[vdW-DF] ZrTe2 (P-3m1): electronic density of states near the Fermi level (within about 0.2 eV) = 0.222 states/eV per atom, Fermi-surface average of vF = 3.705 10⁵ m/s
[GGA-PBEsol] Ni2CuZn3 (P4/mmm), -2% biaxial strain in the (110) plane: electronic density of states near the Fermi level (within about 0.2 eV) = 0.358 states/eV per atom, E_strained − E_unstrained = 8.092 meV per atom, average in-plane stress (tensile positive) = -5.558 GPa